DFT results

[PBEsol] AlGa2As3 (11-20) (space group P3m1), 10.0 Å film: surface energy = 0.74 J/m²